First-principles data

Compound, Space group, System, Theory, Remark, Result
ScIrSeS2, Pnma, -, r2SCAN meta-GGA, -, formation energy -1.16 eV/atom
C3F, #166, -, HSE06 hybrid DFT, -, theoretical band-gap energy 5.86 eV
AgZn2InSe4, #121, -, DD-RSH-CAM with spin-orbit coupling, -, "theoretical bandgap difference (lowest direct − fundamental, DD-RSH-CAM) 0.00 eV"
Sc2RuGe, #216, -, HSE06 hybrid DFT, -, theoretical band-gap energy 0.54 eV
In2P12N21, #12, temperature: 300, Boltzmann equation in r2SCAN, -, r2SCAN BTE mode-averaged phonon linewidth normalized by frequency at room temperature 1.04 %; wave-like tunneling fraction of the lattice thermal conductivity at room temperature from the Boltzmann transport equation with r2SCAN 10.55 %
Pb5Ti6SnO18, #99, -, HSE06 hybrid DFT, -, net magnetic moment μ 0.00 Bohr magnetons per atom
Cr4Ti5GeO18, #1, -, HSEsol, the magnetic order is undecided, net magnetic moment μ 0.21 Bohr magnetons per atom
YTa6O12, #44, -, r2SCAN meta-GGA, -, mean atomic volume 12.3 Å^3/atom
Ta7Fe17Ga8, I4mm, -, r2SCAN meta-GGA, -, density ρ 10.90 g/cm³; signed distance to the hull of all other phases (positive above) 62 meV per atom; cohesive energy per atom 5.06 eV/atom; DOS at the Fermi level 0.37 per eV per atom
ordered W0.5Mo0.5S2, #51, carriers: holes, "PBEsol, with the gap widened to HSE06's", -, optical dielectric constant ε∞ with the gap opened to match HSE06 10.3; static dielectric constant with the band gap corrected to the HSE06 value 10.4
Cu2SiTe3, #9, temperature: 300, "Boltzmann equation in PET-MAD, on a structure that the potential relaxed and DFT didn't", -, "four-phonon scattering rate normalized to the total rate for heat-carrying phonons at room temperature (BTE with MLP force constants) 14.4 %; Λ50 at room temperature (phonon BTE, MLIP) 123.4 nm; κph(300 K) along a from Boltzmann transport with a machine-learned force field 6.95 W/m-K; BTE-calculated LTC along the b axis at room temperature using a machine-learning force field (MLFF) 6.06 W/m-K; c-axis lattice thermal conductivity at room temperature from the Boltzmann transport equation with a machine-learned potential 6.89 W/m-K"
Cs8Ga27Sb19, R3, -, HSE06 hybrid DFT, -, theoretical direct gap Eg^dir 1.05 eV
ScSI, #59, -, r2SCAN meta-GGA, -, bulk modulus K 18 GPa
rutile NbO2, P42/mnm, -, r2SCAN+rVV10, -, "current spin polarization P (majority minus minority) 0.00 %; RMS Fermi velocity vF,rms 4.46 10⁵ m/s; minimum directional plasma frequency 3.10 eV; resistivity–MFP product 11.4 10⁻¹⁶ Ω m²; product of bulk resistivity and mean free path along the most favourable axis 6.2 10⁻¹⁶ Ω m²; resistivity times electron mean free path along the axis where the product is largest 19.6 10⁻¹⁶ Ω m²"
Zr2Cl3, #164, -, r2SCAN+rVV10, -, plasma frequency for light polarized along b 0.97 eV; plasma energy along the c direction 0.00 eV; maximum plasma frequency over all directions 0.97 eV
BaSr3SnS5, #1, -, r2SCAN+rVV10, -, theoretical direct gap Eg^dir 2.55 eV
NdO(OH), #4, -, r2SCAN+rVV10, -, formation energy -2.79 eV/atom
MoTc2Si, #123, -, GGA-PBEsol, -, bulk modulus K 290 GPa
Cu6Be2Si3, #72, -, r2SCAN meta-GGA, -, formation energy 0.12 eV/atom
ZrNbCu, #129, -, r2SCAN meta-GGA, -, mean atomic volume 17.5 Å^3/atom
NaBi3S5, #2, -, HSEsol, -, net magnetic moment μ 0.00 Bohr magnetons per atom
ScAlTeO6, #150, -, r2SCAN meta-GGA, -, mean atomic volume 10.7 Å^3/atom
GdLuO3, R3c, temperature: 300, r2SCAN meta-GGA, without scattering by spins, "phonon thermal conductivity κph in the direction where it is highest, from the Boltzmann equation with r2SCAN at room temperature 11.43 W/m-K; isotope-pure κph at room temperature, averaged over directions (BTE, r2SCAN) 10.96 W/m-K; κL along a at room temperature (BTE, r2SCAN) 11.43 W/m-K; κ_lat,b (300 K, BTE, r2SCAN) 11.43 W/m-K; c-axis lattice thermal conductivity at room temperature from the Boltzmann transport equation with r2SCAN 9.89 W/m-K"
Sc3CCl3, #214, -, r2SCAN meta-GGA, -, current spin polarization P (majority minus minority) 0.00 %; minimum directional plasma frequency 1.80 eV; maximum plasma frequency over all directions 1.80 eV; resistivity–MFP product 44.2 10⁻¹⁶ Ω m²; product of bulk resistivity and mean free path along the most favourable axis 44.2 10⁻¹⁶ Ω m²; resistivity times electron mean free path along the axis where the product is largest 44.2 10⁻¹⁶ Ω m²